Computed values

## PtAl2 in Fm-3m, Al on Pt's site
PBEsol + dilute-defect thermodynamics results
remark: not checked against measurements
apparent defect formation energy at 300 °C, stoichiometric composition: 1.13 eV
apparent activation energy of defect formation at 300 °C for a 0.2 at.% Al excess: 0.05 eV
apparent activation energy of defect formation at 300 °C for a 0.2 at.% Pt excess: 1.66 eV

## cubic YAl₂ in Fd3̄m, Y on the Al site (Y_Al)
r2SCAN + dilute-defect thermodynamics results
remark: not checked against measurements
apparent defect formation energy at 300 °C, stoichiometric composition: 2.11 eV
apparent activation energy of defect formation at 300 °C for a 0.2 at.% Al excess: 3.89 eV
apparent activation energy of defect formation at 300 °C for a 0.2 at.% Y excess: 0.00 eV